Calculated properties

commensurately grown Si<sub>0.5</sub>Ge<sub>0.5</sub> on the (001) surface of silicon, Ge atom (bonded to 2 Si at 2.40 to 2.55 Å and 1 Ge at 2.46 Å; 2.0 Å from the defect's centre; 6.3 Å into the Si0.5Ge0.5 from the interface) at a Ge vacancy (charge 0; 4.9 Å into the Si0.5Ge0.5 from the interface) in a stack by hybrid DFT (HSE06) (remark: one small model of the interface) => Ge IAO charge (ground state) -0.07 e